crystal	symmetry	system	theory	remark	E_f [eV]
Mn₆N	C2/m	Cᵢ⁰, supercell of 28 atoms, under manganese-rich conditions	HSE06	doubtful: it includes the strain energy of another functional's geometry	-0.46